Computed values

Crystal & Symmetry & System & Method & Result \\
\hline
ordered Mg$_{0.25}$Cd$_{0.25}$Zn$_{0.5}$S & Pm & +3% biaxial strain in the (001) plane & PBE & calculated bandgap energy 1.68 eV \\
Sb4S3Te3 & P2/m & - & MACE-MPA-0+D3(BJ) (machine-learned potential) & bulk modulus B 30 GPa \\